First-principles data

When the protonolysis reaction Rh(NH2)Cl2(g) + NH3(g) → Rh(NH2)2Cl(g) + HCl(g) is calculated with ωB97X-D3(BJ), the r_Rh–N (new bond in product 1) is 1.80 Å, the MBO of the newly formed Rh–N bond in product 1 is 1.17, the net atomic charge of Rh in the first product by Hirshfeld partitioning is 0.37 e, the H-Cl distance (new bond, second product) is 1.28 Å and the Mayer's bond order for the new hydrogen-chlorine bond in the second-listed product is 0.99.